Computed values

La<sub>2</sub>RuIrP<sub>2</sub>O<sub>2</sub> in P-4m2, neutral Ir vacancy (V<sub>Ir</sub>), 32-atom simulation cell, with respect to the elemental phases by r2SCAN+rVV10 -> formation enthalpy 2.1 eV
Hf<sub>2</sub>TaAu in P4/mmm, neutral Ta vacancy (V<sub>Ta</sub>), 32-atom simulation cell, with respect to the elemental phases by PET-OMAD-S (machine-learned potential) (remark: doubtful: it relaxed to a cell whose proportions differ from the given one's by over 8%) -> formation enthalpy 1.5 eV
Sn<sub>3</sub>Ge<sub>4</sub>Si<sub>5</sub> in Cm, neutral Si vacancy (V<sub>Si</sub>) (next to 1 Ge and 3 Sn), 24-atom simulation cell, with respect to the elemental phases by PBEsol -> formation enthalpy 0.9 eV
Zr<sub>3</sub>Co<sub>8</sub>Zn in Cm, neutral Co-on-Zr antisite defect (Co<sub>Zr</sub>) (next to 12 Co and 4 Zr), 36-atom simulation cell, with respect to the elemental phases by PET-OMat-S (machine-learned potential) -> formation enthalpy 1.2 eV
ZrNbTi6Si8 in P2/m, neutral Ti vacancy (site 1 of 4), 32-atom cell, from the pure elements by r²SCAN -> formation enthalpy 2.0 eV
BaCa3Se4 in P4/mmm, neutral Ca vacancy (site 2 of 2), 32-atom cell, from the pure elements by MACE-MPA-0 (machine-learned potential) -> formation enthalpy 4.3 eV
TaNb<sub>3</sub>V<sub>2</sub>C<sub>3</sub> in P3m1, neutral Ta vacancy (Vac<sub>Ta</sub>), 36-atom simulation cell, with respect to the elemental phases by MACE-MPA-0 (machine-learned potential) -> formation enthalpy 4.4 eV
Ti<sub>5</sub>InBi<sub>2</sub> in C2/c, neutral In-on-Bi antisite defect (In<sub>Bi</sub>), 32-atom simulation cell, with respect to the elemental phases by r²SCAN -> formation enthalpy 0.2 eV